Calculated properties

| Crystal | Symmetry | Case | Theory | Result |
|---|---|---|---|---|
| LaPt | Fm-3m, No. 225 | (110) facet, film thickness 4.2 Å | PBEsol | density of states within about 0.2 eV of the Fermi level 0.897 states/eV per atom |
| Ta7Cr6 | R-3m, No. 166 | (10-11) facet, film thickness 8.4 Å | HSE06 | work function 4.05 eV |